DFT results

According to r2SCAN, CuMnPtO6 in P-31c, No. 163 has a net spin moment of 0.33 μB per atom. According to r2SCAN, YMg4Pt2 in P42/mnm, No. 136 has an electric field gradient Vzz at Y of -6.33 ×10²¹ V/m², a η of the EFG at Y of 0.36, an electric field gradient Vzz at Mg of 1.76 ×10²¹ V/m², a η of the EFG at Mg of 0.34, an absolute value of the nuclear quadrupole coupling constant of magnesium of 8.48 MHz and a position of the highest-frequency peak in the magnesium NQR spectrum of 2.49 MHz. At the r2SCAN+rVV10 level, C8H12Br4CuN6 in P21/c, No. 14 shows an occupation n_1s per H atom of 0.5, a centroid of the occupied H 1s PDOS (E_VBM = 0) of -7.35 eV, an occupation n_4p per Br atom of 5.6 and a centroid of the occupied Br 4p PDOS (E_VBM = 0) of -1.61 eV. According to r2SCAN, TiNi4Pt in P6/mmm, No. 191 has a net spin moment of 0.00 μB per atom. At the r2SCAN+U level, MnSn(PO4)2 in P21/m, No. 11 shows an effective mass of electrons along the crystallographic b axis of 0.43 m_0, an electron effective mass in a direction tilted 4 degrees from the c axis of 0.77 m_0 and a conduction-band effective mass 4° off the bc-plane normal of 0.89 m_0. At the r2SCAN level, ScHf2Co9 in R-3m shows an absolute value of the nuclear quadrupole coupling constant of hafnium of 596 MHz and a position of the highest-frequency peak in the hafnium NQR spectrum of 128 MHz. According to r2SCAN, BaWTeO5F2 in P21/c, No. 14 has a me* along c of 2.1 m_0, an effective mass of electrons along the crystallographic b axis of 4.2 m_0 and an effective mass of electrons normal to the (100) plane of 21 m_0. At the r2SCAN+rVV10 level, C24H28F10N2O6 in P-1, No. 2 shows an electric field gradient Vzz at N of -8.59 ×10²¹ V/m², a η of the EFG at N of 0.42, an absolute value of the nuclear quadrupole coupling constant of nitrogen of 4.24 MHz and a position of the highest-frequency peak in the nitrogen NQR spectrum of 3.63 MHz. At the r2SCAN+rVV10 level, C11H6ClMnO4S in P-1 shows an elastic constant C44 of 11.3 GPa, an elastic constant C55 of 6.5 GPa, an elastic constant C66 of 5.6 GPa, an elastic constant C14 of 1.7 GPa, an elastic constant C15 of -0.8 GPa and an elastic constant C16 of 2.0 GPa. According to r2SCAN, La2MnPd4Ge3 in P-4m2, No. 115 has an occupation n_5d per La atom of 2.1, an occupied La 5d band centre relative to EF of -2.40 eV, an occupation n_4f per La atom of 0.2, an occupied La 4f band centre relative to EF of -2.00 eV, an occupation n_3d per Mn atom of 5.4 and an occupied Mn 3d band centre relative to EF of -3.50 eV. According to r2SCAN+rVV10, MgGeO3 in P21/m, No. 11 has a shortest Ge–O distance of 1.72 angstrom and a shortest Mg–O distance of 1.97 angstrom. At the r2SCAN level, Ta2Nb9 in C2/m shows a spectral width of the indefinite-permittivity range of 0.00 eV and an average interband contribution to Im(ε) in the 800–2500 nm range of 12.